When a Ti2Te3(010) slab in C2/m (7.5 Å thick layer) is calculated with TM, the electron affinity is 4.3 eV.

When a (11-20)-oriented film of Sr2BiI (approximately 10 Å thick, indexed in the ordered unit cell, with P on the outermost Bi sites) is calculated with GGA-PBEsol, the electron affinity is 2.3 eV.

When a RbBeF3(001) slab in P2_12_12_1 (12.5 Å thick layer) is calculated with HSEsol, the electron affinity is 0.5 eV.

We ran TASK on a sheet of Bi2PoSe2 in R3m (1 layer) (remark: doubtful) and found that its electron affinity is 4.6 eV.

When a Na2CdSiSe4(001) slab in I-42m (9.9 Å thick layer) is calculated with HISS, the electron affinity is 5.4 eV.

When a 2H-YCuO2(11-20) slab in P6_3/mmc (8.8 Å thick layer) is calculated with GGA-PBEsol, the electron affinity is 1.8 eV.

When a β-plumbic oxide(100) slab in P4_2/mnm (10.0 Å thick layer) is calculated with HSE06, the electron affinity is 7.4 eV.

We ran GGA-PBEsol on the (100) surface of Hg3Zn2Te5 in I-4m2 (6.7 Å film) and found that its electron affinity is 4.0 eV.

We ran HSE06@PBE on a Ga2AlP3(100) slab in C2 (11.6 Å thick layer) and found that its electron affinity is 4.0 eV.

When a LiAuS2(110) slab in C2/m (12.6 Å thick layer) is calculated with LDA, the electron affinity is 5.0 eV.

We ran r²SCAN on a neutral vacant S site (next to 1 Ti and 2 Zr) in a sheet of ordered Zr0.75Ti0.25S2 (cell size N_atoms = 36) and found that its electron affinity is 5.3 eV.

We ran HSE06 on a Na3BrI2(110) slab in I4/mmm (15.7 Å thick layer) and found that its electron affinity is 1.9 eV.